Simulation summary

Mg2InPaO6 in No. 146 by DFT-HSE06 => calculated electronic band gap 5.02 eV
Pd2AuBr6 in C2/m by DFT-HSE06 => calculated electronic band gap 1.05 eV
NbNi4Al3 in R-3m by DFT-r2SCAN => calculated electronic band gap 0.00 eV
CaSnF6 in No. 225 by GW (G0W0@r2SCAN) => calculated electronic band gap 10.98 eV
Tl3Pr2NdTe6 in No. 12 by DFT-HSE06 (remark: 4f levels left out) => calculated electronic band gap 0.94 eV
Ca2MgFeSi4O12 in No. 5 by DFT-HSE06 => calculated electronic band gap 3.85 eV
Rb2Ba6Sb5HO in No. 140 by r2SCAN+rVV10 => calculated electronic band gap 1.10 eV
RhPt6Ag in P4/mmm by DFT-HSE06 => calculated electronic band gap 0.00 eV
Fr2PuBr6 in No. 164 by DFT-HSE06 => calculated electronic band gap 2.17 eV
PdCuAu2 in P4/mmm by DFT-r2SCAN => calculated electronic band gap 0.00 eV
CdPuCl6 in No. 12 by DFT-HSE06 => calculated electronic band gap 2.59 eV
Ra2NpAmO6 in No. 225 by DFT-r2SCAN => calculated electronic band gap 0.33 eV